* tetragonal BaZnH4 (space group #141): r2SCAN with spin–orbit coupling valence-band spin splitting 0.00 meV, valence-band spin-splitting constant 0.00 eV Å, conduction-band spin splitting Δc 0.00 meV, SOC-induced spin-splitting parameter α (conduction band) 0.00 eV Å
* monoclinic Fe3V5O16 (space group #3): r2SCAN+U number of 3d electrons per iron atom in filled states 5.6, centre of gravity of the occupied Fe 3d states with respect to the Fermi energy -7.29 eV, number of 3d electrons per vanadium atom in filled states 2.9, centre of gravity of the occupied V 3d states with respect to the Fermi energy -4.89 eV, number of 2p electrons per oxygen atom in filled states 4.9, centre of gravity of the occupied O 2p states with respect to the Fermi energy -4.45 eV